Calculated properties

In4Al3P7 (R3m); PET-MAD-S 1.6 (machine-learned potential); lowest zone-centre optic mode frequency (negative when imaginary) 34.12 1/cm